| Crystal | System | Theory | Remark | Mean nearest-neighbour distance [Å] | Thickness excluding van der Waals radii [Å] | Nearest-neighbor distance between a substituted site and the rest of the film [Å] |
|---|---|---|---|---|---|---|
| Mn5Fe | film with its surfaces parallel to the (010) planes, about 11 Å thick, with Cr for the outermost Mn | DFT (PBEsol) | doubtful | 2.401 | 8.895 | 2.521 |